Ni (Fm3̄m), diffusion of interstitial He, FM
functional: RPBE + harmonic transition-state theory
remark: not checked against measurements; rough, as the barrier is comparable to kT; most of the impurity would be trapped at vacancies, so a measured diffusivity would be lower
log₁₀ D (D in m²/s) at 100 °C: -7.9
log₁₀ D (D in m²/s) at 400 °C: -7.2
log₁₀ D (D in m²/s) at 800 °C: -6.8
apparent activation energy of the diffusion coefficient at 400 °C: 0.12 eV
log10 of the diffusion pre-exponential factor D0 (m²/s) at 400 °C: -6.3

TiB2 (P6/mmm), O migration by the interstitial mechanism, in the slowest direction, along [001]
functional: PBEsol + harmonic transition-state theory on rescaled r²SCAN geometries and vibrations
remark: not checked against measurements; most of the impurity would be trapped at vacancies, so a measured diffusivity would be lower
log₁₀ D (D in m²/s) at 100 °C: -20.5
log₁₀ D (D in m²/s) at 400 °C: -13.9
log₁₀ D (D in m²/s) at 800 °C: -10.8
apparent activation energy of the diffusion coefficient at 400 °C: 1.11 eV
log10 of the diffusion pre-exponential factor D0 (m²/s) at 400 °C: -5.6

W (Im3̄m), diffusion of interstitial F
functional: PBEsol + harmonic transition-state theory on rescaled r²SCAN geometries and vibrations
remark: not checked against measurements; most of the impurity would be trapped at vacancies, so a measured diffusivity would be lower
log₁₀ D (D in m²/s) at 100 °C: -11.4
log₁₀ D (D in m²/s) at 400 °C: -9.5
log₁₀ D (D in m²/s) at 800 °C: -8.5
apparent activation energy of the diffusion coefficient at 400 °C: 0.33 eV
log10 of the diffusion pre-exponential factor D0 (m²/s) at 400 °C: -7.0

AlTi (P4/mmm), diffusion of interstitial F, parallel to [001], where diffusion is fastest
functional: RPBE + harmonic transition-state theory on rescaled r²SCAN geometries and vibrations
remark: not checked against measurements; run without spin, though r2SCAN would give the crystal moments
log₁₀ D (D in m²/s) at 100 °C: -13.2
log₁₀ D (D in m²/s) at 400 °C: -10.0
log₁₀ D (D in m²/s) at 800 °C: -8.5
apparent activation energy of the diffusion coefficient at 400 °C: 0.53 eV
log10 of the diffusion pre-exponential factor D0 (m²/s) at 400 °C: -6.0

IrSi (Pnma), diffusion of interstitial N, parallel to [010], where diffusion is fastest
functional: RPBE + harmonic transition-state theory on rescaled r²SCAN geometries and vibrations
remark: not checked against measurements; reaching this path from the most stable site may cost more
log₁₀ D (D in m²/s) at 100 °C: -21.3
log₁₀ D (D in m²/s) at 400 °C: -14.6
log₁₀ D (D in m²/s) at 800 °C: -11.5
apparent activation energy of the diffusion coefficient at 400 °C: 1.12 eV
log10 of the diffusion pre-exponential factor D0 (m²/s) at 400 °C: -6.3

one hydrogen atom introduced into the amorphous Ti₃₅Al₁₅N₅₀ structure, averaged over cells, tunneling neglected
functional: PBEsol + harmonic transition-state theory on rescaled r²SCAN geometries and vibrations
remark: not checked against measurements; one hop may have a higher saddle; for H in metallic glasses such barriers are mostly above the measured ones; a learned potential made the glass; may be off by several orders of magnitude
log10 diffusivity (m²/s, 25 °C): -37.8
log10 diffusivity (m²/s, 100 °C): -31.5
log10 diffusivity (m²/s, 400 °C): -20.2

Mo₃Si (Pm3̄n), diffusion of interstitial H, without tunneling correction
functional: PBEsol + harmonic transition-state theory on rescaled r²SCAN geometries and vibrations
remark: not checked against measurements
log₁₀ D (D in m²/s) at 100 °C: -10.1
log₁₀ D (D in m²/s) at 400 °C: -8.5
log₁₀ D (D in m²/s) at 800 °C: -7.9
apparent activation energy of the diffusion coefficient at 400 °C: 0.24 eV
log10 of the diffusion pre-exponential factor D0 (m²/s) at 400 °C: -6.7

W₂C (P3̄1m), diffusion of interstitial H, slowest axis [001], without tunneling correction
functional: RPBE + harmonic transition-state theory on rescaled r²SCAN geometries and vibrations
remark: not checked against measurements; most of the impurity would be trapped at vacancies, so a measured diffusivity would be lower; reaching this path from the most stable site may cost more
log₁₀ D (D in m²/s) at 100 °C: -19.8
log₁₀ D (D in m²/s) at 400 °C: -13.9
log₁₀ D (D in m²/s) at 800 °C: -11.2
apparent activation energy of the diffusion coefficient at 400 °C: 0.96 eV
log10 of the diffusion pre-exponential factor D0 (m²/s) at 400 °C: -6.6